We ran GGA-PBE on HfSiC2 in No. 186 and found that its heat of formation is -0.07 eV/atom.

When Ag9InSbBi in P3m1 is calculated with PW91 (remark: doubtful: it includes the strain energy of another functional's geometry), the heat of formation is 0.03 eV/atom.

When Fe3N4 in Fd-3m is calculated with RPBE (remark: doubtful: it includes the strain energy of another functional's geometry), the heat of formation is 0.44 eV/atom.

When K2Rb2Se3S3 in No. 8 is calculated with PW91, the heat of formation is -0.92 eV/atom.

When Ga4NPAs2 in No. 25 is calculated with PBE+D3(BJ), the heat of formation is 0.22 eV/atom.

When AlGaO3 in No. 155 is calculated with GGA-PBEsol (remark: doubtful: it includes the strain energy of another functional's geometry), the heat of formation is -2.48 eV/atom.

We ran MACE-MPA-0 (machine-learned potential) on AlScGd2O6 in No. 123 and found that its heat of formation is -3.27 eV/atom.

We ran PBE+D3 on Zn2Cd2STe3 in No. 8 and found that its heat of formation is -0.57 eV/atom.

We ran GGA-PBE on NbZrPb2O6 in No. 225 and found that its heat of formation is -2.23 eV/atom.

We ran SevenNet-0 (machine-learned potential) on Ga6ScYN8 in No. 12 and found that its heat of formation is -0.49 eV/atom.

We ran PET-OMat-S (machine-learned potential) on TiWTe8 in P422 and found that its heat of formation is -0.21 eV/atom.

When KLaTi2O6 in I-42m is calculated with BLYP, the heat of formation is -3.20 eV/atom.